First-principles data

| Formula | Symmetry | System | Functional | Remark | Mean lateral strain ε_lat [%] |
|---|---|---|---|---|---|
| rhombohedral ordered Hf0.4Zr0.6N | R-3m | uniaxially strained by +1.2% along [1-100] | PBEsol | - | -0.340 |
| tetragonal MgNa4Te2Cl2 | I4/mmm | uniaxially strained by -1.5% along [110] | PBE | - | 0.478 |
| HfZr3O8 | P-4m2 | -0.8% uniaxial strain along [001] | PBE | - | 0.078 |
| Ta3W3N4 | P4mm | +2.25% uniaxial strain along [001] | r2SCAN | - | -0.472 |
| trigonal Pt3VSe8 | P-3m1 | uniaxially strained by -1% along [1-100] | PBE+D3(BJ) | - | 0.375 |
| hexagonal Ta6AsP5 | P-62m | uniaxially strained by +3% along [0001] | PBEsol | - | -1.112 |
| trigonal PtSnS2Se2 | P3m1 | uniaxially strained by +2.4% along [1-100] | r2SCAN+D3(BJ) | - | -0.800 |
| titanium aluminium carbide 312 MAX phase | - | uniaxially strained by +1.5% along [0001] | PBEsol | - | -0.232 |
| stannite copper zinc tin sulphide | - | uniaxially strained by -3% along [001] | PBE | - | 1.157 |
| trigonal Mg3SSe2 | P3m1 | uniaxially strained by -0.5% along [11-20] | PBE | - | 0.167 |
| Sc3InN4 | R-3m | -1.5% uniaxial strain along [1-100] | PBE | - | 0.326 |
| trigonal ordered MgBr1.5I0.5 | P3m1 | uniaxially strained by +1.5% along [11-20] | PBE+D3(BJ) | - | -0.357 |
| monoclinic W2CdMgO8 | P2 | uniaxially strained by +1.2% along [001] | r2SCAN | - | -0.406 |
| tetragonal NiPtFe3 | P4mm | uniaxially strained by +0.8% along [001] | PBEsol | - | -0.254 |
| tetragonal Ga5CuSe8 | P-42m | uniaxially strained by -2.4% along [110] | PBEsol | - | 0.549 |
| rhombohedral Zr3O | R32 | uniaxially strained by -3% along [11-20] | LDA | - | 1.101 |
| rhombohedral Zn3CdMg2O6 | R3 | uniaxially strained by +2.4% along [0001] | PBEsol | - | -0.764 |
| CaTi4S8 | R-3m | -2% uniaxial strain along [11-20] | PBE | - | 0.485 |
| trigonal ordered Sn0.25Si0.25Ge0.5 | P3m1 | uniaxially strained by -2.4% along [11-20] | PBE | - | 0.546 |
| rhombohedral SnSi6Ge7 | R3m | uniaxially strained by +1% along [0001] | PBEsol | - | -0.172 |
| hexagonal Al5W | P6322 | uniaxially strained by +1.6% along [0001] | r2SCAN | - | -0.290 |
| L10 FeNi | - | uniaxially strained by -0.8% along [001] | PBEsol | - | 0.291 |
| tetragonal Ba2S3 | I41md | uniaxially strained by +1.5% along [001] | PBEsol | - | -0.606 |
| rhombohedral ordered Sn0.3Si0.2Ge0.5 | R3m | uniaxially strained by +1.6% along [0001] | PBE | - | -0.289 |
| rhombohedral NiCoSi4 | R-3m | uniaxially strained by +3% along [0001] | PBEsol | doubtful | -0.752 |
| trigonal ordered In0.25Ga0.75Te | P3m1 | uniaxially strained by +0.75% along [1-100] | rVV10 | - | -0.246 |
| hexagonal Hf3P2S3 | P-62m | uniaxially strained by +1.2% along [11-20] | PBEsol | - | -0.338 |
| SnMo6S8 Chevrel phase | - | uniaxially strained by -0.8% along [0001] | PBEsol | - | 0.297 |
| hexagonal CuAl | P-6m2 | uniaxially strained by +2% along [1-100] | PBE | - | -0.682 |
| hexagonal CoRh6Mn | P-6m2 | uniaxially strained by -2.4% along [1-100] | PBE | - | 0.671 |